DFT results

When Ti3Fe4Sn (space group P4/mmm) is calculated with SCAN, the formation enthalpy is -0.22 eV/atom.

We ran GGA-PBEsol on Mg2ZrSnN4 (space group P2/m) and found that its formation enthalpy is -0.91 eV/atom.

When VPtSe3Te (space group Pm) is calculated with r²SCAN+D3(BJ), the formation enthalpy is -0.57 eV/atom.

We ran MS-PBEl on Mn8Ge (space group I4/mmm) (remark: doubtful: it includes the strain energy of another functional's geometry) and found that its formation enthalpy is 0.18 eV/atom.